Calculations on Al3CeNiSi (Cm, monoclinic) with PET-OMat-S (machine-learned potential) yield a bulk modulus B_0 of 91 GPa.
With TASK, we obtain for Lu on the Pt site in 1T-PtTe2 (1 out of 9) a DOS near E_F (about ±0.4 eV) of 0.323 states/eV per atom.
Calculations on Al3Pt2Rh (P4/mmm, tetragonal) with DFT (PBEsol) yield a DOS near E_F (about ±0.2 eV) of 0.384 states/eV per atom, a Hill shear modulus of 45.37 GPa, a Young's modulus (Voigt–Reuss–Hill average) of 126.8 GPa, a C11 of 238.3 GPa, a C12 of 178.4 GPa and a C13 of 198.6 GPa.
With PET-OMat-S (machine-learned potential), we obtain for Ga3Ge2Sc3Zn (P-62m, hexagonal) a formation enthalpy of -0.5 eV atom⁻¹.
With PBEsol+D3(BJ), we obtain for a neutral P vacancy (site 4 of 4) in Ga6P4AsSb (P3m1) (36-atom cell) (remark: doubtful) a total magnetic moment per cell of 0.250 Bohr magnetons and a largest on-site spin moment of 0.021 Bohr magnetons.
Calculations on ordered Sn0.5Ge0.5SeTe (P1, triclinic) with PET-MAD-S 1.6 (machine-learned potential) yield a V/N of 33 A^3/atom.
With DFT (PBEsol), we obtain for Sb on the Ge site in Ge4TaZr5 (P4/m, tetragonal) (1 out of 12) a substitution energy E_sub of 0.7 eV.
Calculations on MgNiN (P4/mmm) with DFT (PBEsol) yield a unit-cell parameter a of 3.108 Å, a cell parameter along the c axis of 3.540 Å, a crystal density of 4.710 g/cm3, an avg. NN distance r_NN of 1.913 Å and a minimum interatomic distance of 1.770 Å.
With HSE06 hybrid DFT, we obtain for Ba3SrO4 (Amm2) a crystal density of 4.504 g/cm3, an avg. NN distance r_NN of 2.488 Å, a unit-cell parameter a of 4.244 Å, a cell parameter along the b axis of 9.987 Å, a cell parameter along the c axis of 9.806 Å and a mean bond length at the Ba site for 4-fold coordination of 2.558 Å.
Calculations on ordered InP0.25As0.75 (Pmn21, orthorhombic) with PET-MAD-S 1.6 (machine-learned potential) yield a formation enthalpy of -0.4 eV atom⁻¹.
Calculations on a two-dimensional (2D) nanosheet of GeInS3 (C2/m, monoclinic) (2-layer) with HISS yield a computed direct band gap of 2.167 eV.
With rVV10, we obtain for a sheet of Y2O2BrI (P4mm) (2 layers) an energy of cleavage of 0.3 J m⁻².
With DFT (PBEsol), we obtain for BiFrNa2 (Pmmn, orthorhombic) a V/N of 41 A^3/atom.
With rev-vdW-DF2, we obtain for I on the S site (site 2 of 2) in Pt2S2Te4Zr (P3m1, trigonal) (1 out of 8) a substitution energy E_sub of 0.4 eV.
Calculations on Ag substituting for W in WGe2 (I4/mmm) (1 in 9) with DFT (PBEsol) yield a substitution energy E_sub of 1.9 eV.
With SevenNet-0 (machine-learned potential), we obtain for the (110) surface of Mg4CuO5 (I4/mmm) (4.2 Å film) an E_surf of 0.8 J m⁻².